## SrCu3Al5 (space group Cmcm)
r²SCAN results
color coordinate L*: 82
CIELAB a* (+ red, − green): -1
CIE b*: -4
C* value in CIELAB color space: 4

## Ba6SbI3Br2 (space group #12), recoil-free γ-ray resonance absorption by antimony-121
r2SCAN+rVV10 results
δ_IS (Sb, rel. to InSb): 1.05 mm/s
Sb quadrupole interaction eQV_zz: 0.14 mm/s
zz component of the Sb electric-field-gradient tensor in its principal axis system: -0.31 ×10²¹ V/m²
EFG asymmetry parameter η at the Sb site: 0.28

## C22H12N2 (space group #14)
r2SCAN+rVV10 shifted to the HSE06 gap results
computed absorption edge offset above E_g: 0.28 eV
photon energy at which the direct absorption coefficient reaches 10 μm⁻¹: 2.66 eV
α_dir(589 nm): 0.00 per μm
maximum theoretical PV efficiency for a 0.5-micrometer-thick absorber (direct absorption only): 8.1 %

## LaPd2Al4Si (space group #129)
r²SCAN results
average interband ε₂ between 800 and 2500 nm: 31